According to a mean-field microkinetic model on r2SCAN+rVV10//rev-vdW-DF2 (worse than guessing on published processes), Rh thermal ALD process [RhCl(CO)2]2/NH3/H2 on Rh(111) (doses: 10 Pa for 2 s then 100 Pa for 10 s then 100 Pa for 10 s, with 5 s purges) (remark: this model missed its lab check; the model has no sink for the precursor's carbon, so any that stays limits growth; the slab's lower magnetic state isn't used; no growth of Rh; that may be false, as this functional puts deposition too far uphill; not yet steady) has a net Rh deposition per ALD cycle at 100 °C of 0.010 atoms/nm².